1. low-density amorphous InGaZnO4 (5.24 g/cm³) with one O atom replaced by F, O site with d(O–Ga) = 1.82 Å and d(O–In) = 2.15, 2.19 Å in the defect-free cell: r2SCAN meta-GGA (remark: a learned potential made the glass; not checked against measurements; one site in one model) Fermi level, counted upwards from the conduction band minimum, at which the ion takes two electrons and parts into a neutral O vacancy and a distant ion (charge +1) 0.74 eV
2. fluorine-on-oxygen substitutional defect in amorphous indium-gallium-zinc oxide (In:Ga:Zn molar ratio of 1:2:1), on a fourfold-coordinated O site with Zn (1.93, 1.94, 2.01 Å) and Ga (2.02 Å) neighbors in the pristine host: HSE06 (relaxed in HSE06) (remark: a learned potential made the glass; not checked against measurements; one site in one model) Fermi level, counted upwards from the conduction band minimum, at which the ion takes two electrons and parts into a neutral O vacancy and a distant ion (charge +1) 0.67 eV
3. fluorine-on-oxygen substitutional defect in amorphous indium-gallium-zinc oxide (In:Ga:Zn molar ratio of 2:1:1), at the oxygen site bound to zinc at 1.99 and 2.02 Å and to indium at 2.15 and 2.17 Å prior to defect formation: DD-PBE0 (remark: a learned potential made the glass; not checked against measurements; one site in one model) Fermi level, counted upwards from the conduction band minimum, at which the ion takes two electrons and parts into a neutral O vacancy and a distant ion (charge +1) 0.38 eV
4. fluorine-on-oxygen substitutional defect in amorphous indium-gallium-zinc oxide (In:Ga:Zn molar ratio of 5:1:3), O site with d(O–Ga) = 1.85 Å and d(O–Zn) = 1.94, 1.95 Å in the defect-free cell: HSE06 (relaxed in HSE06) (remark: a learned potential made the glass; not checked against measurements; one site in one model; a lower form exists) Fermi level, counted upwards from the conduction band minimum, at which the ion takes two electrons and parts into a neutral O vacancy and a distant ion (charge +1) 1.06 eV